{"compound": "Sc2TiBiO6", "space_group": "R3", "method": "DFT (PBEsol)", "lattice constant a [Å]": 5.454, "lattice constant c [Å]": 14.33, "density [g/cm³]": 5.975, "mean distance to the nearest neighbour [Å]": 2.038}
{"compound": "HfSnSe2Te2", "system": "ultrathin sheet, +4% uniaxial strain in its plane, at right angles to a shortest lattice vector, other dimensions held", "method": "DFT (PBEsol)", "calculated band gap [eV]": 0.00}